| compound | theory | remark | result |
|---|---|---|---|
| Ag-for-S substitution in a freestanding 2H-phase MoS$_2$ monolayer | DFT-HSE06 | a lower bound, as the guest's own compounds aren't counted; not checked against measurements | energy of formation when neutral, molybdenum-rich, taking silver from its fcc crystal 1.74 eV; energy of formation when neutral, sulfur-rich, taking silver from its fcc crystal 3.21 eV |
| a vacancy of S in free-standing monolayer WS2 (2H) under 4% biaxial tension | DFT-HSE06 | not checked against measurements | neutral-defect formation energy with μ_S from α-S 3.70 eV; formation energy of the neutral defect under W-rich conditions 2.41 eV; formation energy of the neutral defect under S-rich conditions 3.70 eV |
| Al-for-Se substitution in a freestanding 2H-phase WSe$_2$ monolayer | DFT-HSE06 | a lower bound, as the guest's own compounds aren't counted; not checked against measurements | energy of formation when neutral, tungsten-rich, taking aluminum from its fcc crystal 2.81 eV; energy of formation when neutral, selenium-rich, taking aluminum from its fcc crystal 3.78 eV |
| an adatom of Ru on free-standing monolayer h-BN | rev-vdW-DF2 | not checked against measurements | formation energy of the neutral defect relative to hcp Ru 5.97 eV |